Q: What does rev-vdW-DF2 give for Mo₂PtS₆ (C2/m) (using the Sn₂PtS₆ cell parameters)?
A: The DOS within ~0.2 eV of EF is 0.491 states/eV per atom.

Task: estimate the DFT-r2SCAN result for LaCN2Br (P21/m) (on the lattice of LaCN2Cl) (remark: without LO-TO splitting).
Answer: highest-frequency Γ mode without LO–TO splitting 2074 cm^-1

Task: estimate the SevenNet-0+D3(BJ) (machine-learned potential) result for PbCd3SeS3 (Cm).
Answer: compression modulus 46 GPa

Q: What does DFT-r2SCAN give for h-TiAl₂ (strained +6.75% in shear between [100] and [001]) (remark: without LO-TO splitting)?
A: The highest-frequency Γ mode without LO–TO splitting is 398 cm^-1.

Task: estimate the DFT-HSE06 result for Heusler Co₂FeSn.
Answer: DOS within ~0.2 eV of EF 0.154 states/eV per atom, spin polarization near the Fermi level 50.36 %, Voigt–Reuss–Hill shear modulus 85.02 GPa, Young's modulus E in the Hill approximation 215.7 GPa, elastic tensor component C11 236.5 GPa and elastic tensor component C12 114.4 GPa

Task: estimate the DFT-r2SCAN result for ordered Cd₀.₂Hg₀.₄Zn₀.₄Se (I4̄m2) ((001) biaxial strain, ε = -2%).
Answer: strain along the (001) plane normal 2.622 %

Task: estimate the HSEsol result for Ta2Nb3HfC6 (P3m1) (on the lattice of Ta2Nb3VC6).
Answer: calculated electronic band gap 0.00 eV

Q: What does GFN1-xTB (tight binding) give for rhombohedral boron nitride (uniaxially strained by -1% along [112̄0])?
A: The energy difference ΔE with respect to the unstrained lattice is 2.264 meV/atom and the tension-positive uniaxial stress is -7.865 GPa.

Q: What does DFT-r2SCAN give for Hf₃Zr₃AuSn (R3)?
A: The D_calc is 11.03 g cm⁻³, the mean nearest-neighbour distance is 2.806 angstrom, the lattice constant a is 7.824 angstrom, the c is 9.583 angstrom, the average bond length from Zr to its 14 closest atoms is 3.217 angstrom and the average bond length from Hf to its 14 closest atoms is 3.213 angstrom.

Q: What does DFT-r2SCAN give for SnSi₄C (Cm)?
A: The volume is 18.7 Å³/atom.

Task: estimate the r²SCAN+rVV10 result for ScCo₂In (Cmmm).
Answer: DOS within ~0.4 eV of EF 0.422 states/eV per atom

Task: estimate the DFT-HSE06 result for AgCuAl (I4mm).
Answer: volume 14.6 Å³/atom

Task: estimate the vdW-DF-cx result for CdPbS₂ (P4/mmm).
Answer: DOS within ~0.2 eV of EF 0.150 states/eV per atom

Q: What does DFT-r2SCAN give for LuNa₂GaS₄ (I4̄) (using the LuAg₂GaS₄ cell parameters) (remark: without LO-TO splitting)?
A: The highest-frequency Γ mode without LO–TO splitting is 381 cm^-1.

Q: What does HSE06+D3(BJ) give for ordered Si₀.₇₅Ge₀.₂₅SSe (Imm2)?
A: The enthalpy of formation is -0.59 eV per atom.

Q: What does DFT-PBEsol give for BaCN2 (R-3m) (+0.5% biaxial strain in the (0001) plane)?
A: The energy difference ΔE with respect to the unstrained lattice is 0.158 meV/atom and the mean in-plane stress σ∥ (positive = tensile) is 0.365 GPa.